Computed values

formula & case & functional & remark & result \\
\hline
ZrSi2 thermal ALD on ZrSi2(021), Si-terminated (axes c < a < b), dosing ZrI4, then SiH4, then H2 & doses: 10 Pa for 2 s then 100 Pa for 10 s then 100 Pa for 10 s, with 5 s purges & a mean-field microkinetic model on rev-vdW-DF2 (worse than guessing on published processes) & this model missed its lab check; some by-products' volatility is assumed; no growth of ZrSi2; that may be false, as this functional puts deposition too far uphill & net growth per cycle (GPC) of Si at 100 °C 0.00 atoms/nm²; net growth per cycle (GPC) of Zr at 100 °C 0.00 atoms/nm²; net growth per cycle (GPC) of Si at 200 °C 0.00 atoms/nm²; net growth per cycle (GPC) of Zr at 200 °C 0.00 atoms/nm² \\
thermal ALD of TiSi2 on Si-terminated C49-TiSi2(021) (axes a < c < b) from Ti(CH3CH(CH3)O)4, then SiH2Cl2 & doses: 10 Pa for 2 s then 100 Pa for 10 s, with 5 s purges & a mean-field microkinetic model on rev-vdW-DF2 (worse than guessing on published processes) & this model missed its lab check; growth from the precursor alone may be false; the model has no sink for the precursor's carbon, so any that stays limits growth; some by-products' volatility is assumed; no growth of TiSi2, with solid SiC favoured; that may be false, as this functional puts deposition too far uphill; the precursor alone deposits more if its residues can form a compound & net growth per cycle (GPC) of Si at 400 °C 0.00 atoms/nm²; net growth per cycle (GPC) of Ti at 400 °C 0.00 atoms/nm² \\
thermal ALD of TiSi on Si-terminated TiSi(210) (axes b < c < a) from Ti(N(CH3)2)4, then SiH2I2 & doses: 10 Pa for 2 s then 100 Pa for 10 s, with 5 s purges & a mean-field microkinetic model on rev-vdW-DF2 (worse than guessing on published processes) & this model missed its lab check; growth from the precursor alone may be false; the model has no sink for the precursor's carbon, so any that stays limits growth; some by-products' volatility is assumed; saturation is unsure, as dense layers rebuild the surface; by-products leave only because the model's crowding weakens their binding; self-limited growth, off the film's composition, with solid C favoured; growth that counts as self-limited may still rise with the dose & net growth per cycle (GPC) of Si at 300 °C 3.6 atoms/nm²; net growth per cycle (GPC) of Ti at 300 °C 1.8 atoms/nm²; net growth per cycle (GPC) of Si at 400 °C 4.8 atoms/nm²; net growth per cycle (GPC) of Ti at 400 °C 2.4 atoms/nm² \\
thermal ALD of WSi2 on the Si-terminated (112) face of WSi2 in its tetragonal structure (WOF4 pulse, then SiHCl3 pulse, then H2 pulse) & doses: 10 Pa for 2 s then 100 Pa for 10 s then 100 Pa for 10 s, with 5 s purges & a mean-field microkinetic model on RPBE//rev-vdW-DF2 (worse than guessing on published processes) & this model missed its lab check; some by-products' volatility is assumed; saturation is unsure, as dense layers rebuild the surface; no growth of WSi2; that may be false, as this functional puts deposition too far uphill & net growth per cycle (GPC) of Si at 400 °C -0.0054 atoms/nm² \\